DFT results

MACE-MPA-0 (machine-learned potential) predicts that Zn$_\text{Cu}$ (site 2 of 3) in Pd$_4$AuCu$_3$ (P4/mmm, No. 123) (1 in 12) has a substitution energy of -1.2 eV.

HSE06 hybrid DFT predicts that Pd$_\text{Si}$ in B20 RuSi (1 in 16) (remark: doubtful: it includes the strain energy of another functional's geometry) has a substitution energy of 3.8 eV.

DFT-LDA predicts that Ir substituting for W in WAlO4 (C2/m) (1 in 6) (remark: doubtful: it includes the strain energy of another functional's geometry) has a substitution energy of 4.7 eV.

SevenNet-0 (machine-learned potential) gives As$_\text{Ge}$ (10-fold site) in ordered Hf$_{0.25}$Ti$_{0.75}$Ge$_{0.5}$Si$_{1.5}$ (C2, No. 5) (1 in 6) a substitution energy of -0.3 eV.

HSE06 hybrid DFT gives In substituting for Cd in CdZn3S3Se (Pma2) (1 in 4) (remark: doubtful: it includes the strain energy of another functional's geometry) a substitution energy of 1.6 eV.

HSE06 hybrid DFT predicts that La$_\text{Sr}$ in Sr$_2$Pd$_4$GeAs$_3$ (C222, No. 21) (1 in 6) (remark: doubtful: it includes the strain energy of another functional's geometry) has a substitution energy of -1.2 eV.

r2SCAN meta-GGA predicts that K$_\text{La}$ in tetragonal LaVO$_4$ (I4$_1$/amd, No. 141) (1 in 6) (remark: doubtful) has a substitution energy of 10.9 eV.

r²SCAN+rVV10 gives Hf substituting for Pb (6-fold site) in Pb3O4 (P42/mbc) (1 in 12) a substitution energy of -7.8 eV.

r²SCAN+rVV10 predicts that Cd substituting for In in Mg2RuIn (P63/mmc) (1 in 8) has a substitution energy of 0.7 eV.

HSE06 hybrid DFT gives Sb$_\text{Se}$ (site 2 of 2) in W$_3$Se$_2$Te$_4$ (P3m1, No. 156) (1 in 8) (remark: doubtful: it includes the strain energy of another functional's geometry) a substitution energy of 2.0 eV.

DFT (PBEsol) predicts that Ru$_\text{Fe}$ in ScMnFe$_4$ (F-43m, No. 216) (1 in 16) has a substitution energy of 0.2 eV.

HSE06 hybrid DFT gives Au substituting for Ti in TiS (P63/mmc) (1 in 18) (remark: doubtful: it includes the strain energy of another functional's geometry) a substitution energy of 4.5 eV.

vdW-DF2 gives a Se_Ge center in kesterite CZGS (1 out of 4) (remark: doubtful: it includes the strain energy of another functional's geometry) a substitution energy of 2.2 eV.

DFT (PBEsol) gives Hf$_\text{Ti}$ in Zn$_2$TiO$_4$ (P4$_3$22, No. 95) (1 in 4) a substitution energy of -0.7 eV.

SevenNet-0 (machine-learned potential) gives Sb substituting for Ge in Fe2Co5Ge (Pbam) (1 in 4) (remark: doubtful: it relaxed to a cell whose proportions differ from the given one's by over 8%) a substitution energy of 0.8 eV.

r2SCAN meta-GGA gives S substituting for Te (site 1 of 2) in SrSn2Te3 (C2/m) (1 in 15) (remark: doubtful: the cells may differ in a second way, such as a distortion that only some of them made, so their differences needn't come from the stated change) a substitution energy of -0.5 eV.

HSE06 hybrid DFT predicts that La substituting for Ba in BaZn2 (Imma) (1 in 8) has a substitution energy of -0.4 eV.

MACE-MPA-0 (machine-learned potential) gives In$_\text{Pd}$ in SrMgPdGe$_2$ (I-4m2, No. 119) (1 in 5) a substitution energy of 0.8 eV.

PET-OMat-S (machine-learned potential) gives Si$_\text{Pb}$ in PbO$_2$ (Pnma, No. 62) (1 in 8) a substitution energy of -4.0 eV.

HSE06 hybrid DFT gives Si$_\text{C}$ in Nb$_3$Mo$_3$CN$_5$ (P3m1, No. 156) (1 in 4) a substitution energy of 4.2 eV.

DFT-LDA gives As substituting for Si in FeSi2 (P4/mmm) (1 in 16) (remark: doubtful: it includes the strain energy of another functional's geometry) a substitution energy of 1.3 eV.

PET-OMAD-S (machine-learned potential) predicts that Lu$_\text{Sc}$ in Sc$_2$Zn$_3$In$_3$ (Pmmm, No. 47) (1 in 8) has a substitution energy of 0.2 eV.

MS1 gives Ga$_\text{Ti}$ in hexagonal TiB$_2$ (1 in 8) (remark: doubtful: it includes the strain energy of another functional's geometry) a substitution energy of 5.4 eV.

HSE06 hybrid DFT predicts that Se$_\text{O}$ in alpha-PbO2-type GeO$_2$ (1 in 16) (remark: doubtful: it includes the strain energy of another functional's geometry) has a substitution energy of 7.0 eV.

mBEEF gives Au substituting for Ag in FePd9Ag2 (P4/mmm) (1 in 4) (remark: doubtful: it includes the strain energy of another functional's geometry) a substitution energy of -0.3 eV.

MACE-MPA-0 (machine-learned potential) gives Sr$_\text{Bi}$ in rhombohedral Bi (1 in 32) a substitution energy of -1.0 eV.

rVV10 predicts that Cd$_\text{In}$ (next to 2 As and 2 Sb) in In$_3$Al$_3$As$_4$Sb$_2$ (P2, No. 3) (1 in 6) (remark: doubtful: it includes the strain energy of another functional's geometry) has a substitution energy of 0.5 eV.

r²SCAN+D3(BJ) predicts that S$_\text{As}$ (site 2 of 3) in In$_6$As$_5$Sb (P-1, No. 2) (1 in 10) has a substitution energy of -1.2 eV.

HSE06 hybrid DFT predicts that In substituting for Mg (3-fold site) in Ca3Mg7Zn4 (C2/m) (1 in 21) has a substitution energy of -0.5 eV.

HSE06 hybrid DFT gives Cu$_\text{Cr}$ in CuAl2-type Cr$_2$B (1 in 16) a substitution energy of 0.7 eV.

PET-OMat-S (machine-learned potential) gives Ni$_\text{Cr}$ in CrTiWN$_3$ (P3m1, No. 156) (1 in 4) a substitution energy of 1.7 eV.

r²SCAN+D3(BJ)-ATM predicts that Ir$_\text{Ga}$ in Ga$_2$Te$_5$ (I4/m, No. 87) (1 in 8) (remark: doubtful: it includes the strain energy of another functional's geometry) has a substitution energy of 2.0 eV.